CoCu2Al (P4/mmm)
functional: DFT (PBEsol)
density: 7.740 g/cm³
mean distance to the nearest neighbour: 2.466 Å
lattice constant a: 3.487 Å
lattice constant c: 3.757 Å
mean distance from the Co site to its 12 nearest neighbours: 2.531 Å

YTiSn (P4/nmm)
functional: DFT (PBEsol)
density: 6.075 g/cm³
mean distance to the nearest neighbour: 2.941 Å
lattice constant a: 4.215 Å
lattice constant c: 7.861 Å
mean distance from the Sn site to its 9 nearest neighbours: 3.000 Å

AlB2-type TaB2 (P6/mmm)
functional: DFT (PBEsol)
density: 12.42 g/cm³
mean distance to the nearest neighbour: 1.995 Å
lattice constant a: 3.085 Å
lattice constant c: 3.288 Å
mean distance from the Ta site to its 12 nearest neighbours: 2.424 Å
observed: density = 12.6 g/cm³ (AlB2 type, X-ray density), a = 3.098 Å (hexagonal)

YCdGe (P63/mmc)
functional: r2SCAN meta-GGA
density: 6.839 g/cm³
mean distance to the nearest neighbour: 2.826 Å
lattice constant a: 4.558 Å
lattice constant c: 7.395 Å
mean distance from the Cd site to its 3 nearest neighbours: 2.631 Å